compound  symmetry  method  elastic modulus C33 [GPa]  elastic modulus C44 [GPa]  Poisson's ratio νH in the Hill approximation  polycrystalline longitudinal elastic wave velocity vl [km/s]  polycrystalline shear wave velocity [km/s]  Debye characteristic temperature from elastic data [K]
Mg₃IrAu₂  P4/mmm, No. 123  vdW-DF-cx  124.0  77.20  0.312  4.005  2.093  273.8
Sn₃Ge₂Pb  I4̄m2, No. 119  DFT-PBEsol  64.58  27.11  0.293  3.434  1.858  195.3
BaScNi₂Si₂  P4mm, No. 99  DFT-r2SCAN  47.84  22.99  0.253  4.226  2.431  294.3
Mg₃PtAl₃Ge₂  P6̄2m, No. 189  DFT-PBEsol  146.9  45.10  0.268  5.330  3.002  383.3